Calculated properties

Formula; Space group; Theory; Result
BaAu2SnTe4; I222; r2SCAN+rVV10; "elastic tensor component C11 61.6 GPa; elastic tensor component C12 26.7 GPa; elastic tensor component C13 16.2 GPa; elastic tensor component C22 30.3 GPa; elastic tensor component C23 19.3 GPa; elastic tensor component C33 32.4 GPa"
La2MgAu3Ge4; P-4m2; r2SCAN; "La 5d orbital occupancy per atom 2.1; occupied La 5d band centre relative to EF -2.80 eV; La 4f orbital occupancy per atom 0.2; occupied La 4f band centre relative to EF -1.82 eV; Au 5d orbital occupancy per atom 9.5; occupied Au 5d band centre relative to EF -5.51 eV"
Ca3Y2Mg4; P-3m1; r2SCAN; DOS at the Fermi level 0.91 per eV per atom
ZrSe2S; P2_1/m; r2SCAN+rVV10; "electron effective mass me* at 3° from a 0.12 m0; electron effective mass along a direction 3° from the reciprocal axis c* 3.6 m0; conduction-band effective mass along b 4.8 m0"
Ca2Rh3PtSn4; P-4m2; r2SCAN; "shear modulus μ 22.1 GPa; Young modulus 62.1 GPa; Poisson's ratio (μ) 0.40; crystal density 8.22 g/cm3; inverse volume compressibility 102 GPa; Ranganathan–Ostoja-Starzewski anisotropy index 0.49"
FeInTeO6; P4_2nm; r2SCAN+U; "band gap pressure coefficient 48.5 meV/GPa; calculated dE_g/d ln V -9.24 eV; calculated derivative of the smallest direct gap with respect to ln V -9.26 eV; slope of ln(magnetic moment) vs. ln(volume) 0.02; inverse volume compressibility 191 GPa"
VRuGe; P-3m1; r2SCAN; "ε2^inter(0.5 eV) 38; ε2^inter(0.75 eV) 28; ε2^inter(1 eV) 27; ε2^inter(1.25 eV) 28; ε2^inter(1.5 eV) 26; ε2^inter(2 eV) 25"
CuPtSbSe3; P212121; r2SCAN; average volume per atom 22.4 Å³ per atom